Within HSE06 hybrid DFT, orthorhombic LiPaO₃ in Cmcm is found to have a calculated electronic band gap of 4.25 eV.